Simulation summary

Compound, Symmetry, Functional, V/N [A^3/atom]
Ni3GaSi2, "P6/mmm, hexagonal", DFT (LDA), 13